compound & system & functional & remark & result \\
\hline
amorphous In-Ga-Zn oxide (In:Ga:Zn = 1:1:4) & Ga atom (bonded to 4 O; 3.38 Å from the defect) at an O vacancy (charge 0; the missing O was bonded to 1 Ga and 2 Zn; nearest metals Ga at 1.5 Å, Zn at 1.7 Å, Zn at 1.7 Å, Zn at 3.4 Å and Zn at 3.4 Å) & r²SCAN & such values missed their lab check; a learned potential made the glass; the sign means little, as η is near 1 & ⁷¹Ga quadrupolar coupling constant C_Q -8.3 MHz; electric-field-gradient (EFG) asymmetry η 0.94 \\
amorphous-phase Ga$_2$O$_3$ & Ga atom (bonded to 5 O; 3.74 Å from the defect) at interstitial H (charge -1; as H on metal; nearest metals Ga at 1.6 Å, Ga at 2.2 Å, Ga at 2.5 Å, Ga at 2.6 Å and Ga at 3.2 Å) & HSE06 on r2SCAN geometries & such values missed their lab check; a learned potential made the glass; usually not the lowest form at this charge; includes a lasting rearrangement of the glass & ⁷¹Ga quadrupolar coupling constant C_Q -18.1 MHz \\
a-In–Ga–Zn–O with cation ratio In:Ga:Zn = 10:1:1 & Ga atom (neighbours O at 1.80, 1.87 and 1.90 Å; H at 1.59 Å; nearest metal In at 3.03 Å; 1.59 Å from the defect) at an O vacancy holding one H (charge -1; as H on metal; the missing O was bonded to 2 In and 1 Ga; nearest metals Ga at 2.0 Å, In at 2.7 Å, In at 3.0 Å, In at 3.1 Å and In at 3.4 Å) & HSE06 on r2SCAN geometries & such values missed their lab check; a learned potential made the glass; it may ionize in a larger cell; metals trap two of the electrons, and in HSE06 such forms are almost never as stable as charge +1; includes a lasting rearrangement of the glass & ⁷¹Ga quadrupolar coupling constant C_Q -18.7 MHz; electric-field-gradient (EFG) asymmetry η 0.43 \\
amorphous-phase InGaZnO$_4$ & Ga atom (bonded to 4 O; 3.49 Å from the defect) at an O vacancy (charge 0; the missing O was bonded to 3 In; nearest metals In at 1.7 Å, In at 1.8 Å, In at 2.1 Å, Zn at 3.1 Å and In at 3.2 Å) & r²SCAN & such values missed their lab check; a learned potential made the glass & ⁷¹Ga quadrupolar coupling constant C_Q -15.4 MHz; electric-field-gradient (EFG) asymmetry η 0.41 \\
a-In–Ga–Zn–O with cation ratio In:Ga:Zn = 2:2:1 & Ga atom (bonded to 5 O at 1.87 to 2.08 Å), non-defective cell, melt-quench realization 5 & r²SCAN & such values missed their lab check; a learned potential made the glass & ⁷¹Ga quadrupolar coupling constant C_Q -25.8 MHz; electric-field-gradient (EFG) asymmetry η 0.18 \\
a-In-Ga-O (cation ratio In:Ga = 1:2) & Ga atom (bonded to 5 O; 3.96 Å from the defect) at an O vacancy (charge 0; the missing O was bonded to 1 In and 3 Ga; nearest metals In at 1.8 Å, Ga at 1.9 Å, Ga at 2.3 Å, Ga at 2.3 Å and Ga at 3.2 Å) & LAK on r2SCAN geometries & such values missed their lab check; a learned potential made the glass & ⁷¹Ga quadrupolar coupling constant C_Q -17.2 MHz \\
amorphous In-Ga-Zn oxide (In:Ga:Zn = 2:1:1) & Ga atom (bonded to 4 O; 2.83 Å from the defect) at interstitial H (charge -1; as H on metal; nearest metals Ga at 1.7 Å, Ga at 1.7 Å, Ga at 2.8 Å, Ga at 3.1 Å and Zn at 3.3 Å) & r²SCAN & such values missed their lab check; a learned potential made the glass; usually not the lowest form at this charge & ⁷¹Ga quadrupolar coupling constant C_Q 17.2 MHz; electric-field-gradient (EFG) asymmetry η 0.46 \\
a-Ga-Zn-O (cation ratio Ga:Zn = 1:2) & Ga atom (bonded to 4 O at 1.82 to 1.89 Å), non-defective cell, melt-quench realization 2 & r²SCAN & such values missed their lab check; a learned potential made the glass & ⁷¹Ga quadrupolar coupling constant C_Q -10.9 MHz; electric-field-gradient (EFG) asymmetry η 0.59 \\
a-In–Ga–Zn–O with cation ratio In:Ga:Zn = 1:3:6 & Ga atom (bonded to 5 O at 1.83 to 2.21 Å), non-defective cell, melt-quench realization 2 & LAK on r2SCAN geometries & such values missed their lab check; a learned potential made the glass & ⁷¹Ga quadrupolar coupling constant C_Q -22.8 MHz \\
amorphous In-Ga-Zn oxide (In:Ga:Zn = 4:2:3) & Ga atom (bonded to 4 O at 1.82 to 1.85 Å), defect-free, quenched sample 1 & r²SCAN & such values missed their lab check; a learned potential made the glass & ⁷¹Ga quadrupolar coupling constant C_Q -7.4 MHz; electric-field-gradient (EFG) asymmetry η 0.12 \\
a-In-Ga-O (cation ratio In:Ga = 3:1) & Ga atom (bonded to 4 O; 2.88 Å from the defect) at interstitial H (charge -1; as a hydroxyl; nearest metals In at 2.4 Å, In at 2.5 Å, In at 2.6 Å, Ga at 2.9 Å and In at 2.9 Å) & r²SCAN & such values missed their lab check; a learned potential made the glass; it may ionize in a larger cell; metals trap two of the electrons, and in HSE06 such forms are almost never as stable as charge +1 & ⁷¹Ga quadrupolar coupling constant C_Q -15.9 MHz; electric-field-gradient (EFG) asymmetry η 0.78 \\
a-In–Ga–Zn–O with cation ratio In:Ga:Zn = 1:1:2 & Ga atom (bonded to 4 O; 3.97 Å from the defect) at interstitial H (charge +1; as a hydroxyl; nearest metals Ga at 2.4 Å, Zn at 2.5 Å, Ga at 3.2 Å, In at 3.3 Å and In at 3.6 Å) & LAK on r2SCAN geometries & such values missed their lab check; a learned potential made the glass & ⁷¹Ga quadrupolar coupling constant C_Q 6.4 MHz \\
amorphous In-Ga-Zn oxide (In:Ga:Zn = 1:2:1) & Ga atom (bonded to 4 O; 3.31 Å from the defect) at interstitial H (charge -1; as H on metal; nearest metals Ga at 1.5 Å, Ga at 2.7 Å, In at 2.8 Å, Ga at 3.0 Å and Ga at 3.0 Å) & LAK on r2SCAN geometries & such values missed their lab check; a learned potential made the glass; usually not the lowest form at this charge; includes a lasting rearrangement of the glass & ⁷¹Ga quadrupolar coupling constant C_Q 18.5 MHz \\
a-Ga-Zn-O (cation ratio Ga:Zn = 2:1) & Ga atom (bonded to 5 O at 1.87 to 2.18 Å), non-defective cell, melt-quench realization 2 & r²SCAN & such values missed their lab check; a learned potential made the glass; the sign means little, as η is near 1 & ⁷¹Ga quadrupolar coupling constant C_Q 13.7 MHz; electric-field-gradient (EFG) asymmetry η 0.94 \\
a-In–Ga–Zn–O with cation ratio In:Ga:Zn = 3:1:1 & Ga atom (neighbours O at 1.86, 1.87, 1.94 and 1.96 Å; H at 1.67 Å; nearest metal Ga at 3.07 Å; 1.67 Å from the defect) at interstitial H (charge -1; as H on metal; nearest metals Ga at 1.7 Å, In at 1.8 Å, Zn at 2.7 Å, In at 3.2 Å and In at 3.3 Å) & r²SCAN & such values missed their lab check; a learned potential made the glass; usually not the lowest form at this charge; the sign means little, as η is near 1 & ⁷¹Ga quadrupolar coupling constant C_Q -17.5 MHz; electric-field-gradient (EFG) asymmetry η 0.97 \\
a-In-Ga-O (cation ratio In:Ga = 1:1) & Ga atom (bonded to 4 O at 1.83 to 1.86 Å), non-defective cell, melt-quench realization 1 & LAK on r2SCAN geometries & such values missed their lab check; a learned potential made the glass; the sign means little, as η is near 1 & ⁷¹Ga quadrupolar coupling constant C_Q 17.4 MHz \\